Q: What does PBEsol give for In2GaAlAs4 (#8)?
A: The average distance from the As site to its 4 nearest neighbors is 2.545 Å.